{"formula": "bare (100) face of TiN", "case": "reaction RuO4 → RuO3* + O* at a full inhibitor layer of trimethoxy(propyl)silane (bound by Si(nPr)(OMe)3 → SiC5H13O2* + CH3O*; 1.7 per nm²), less one molecule per cell,, A = 1.78 nm², P = 10 Pa", "xc": "transition-state theory on optB88-vdW//r2SCAN+rVV10", "remark": "not checked against measurements; from a constrained structure, not a true saddle; its electronic state is in doubt; with estimated vibrations", "log10 of the reaction probability at 250 °C": 0.0}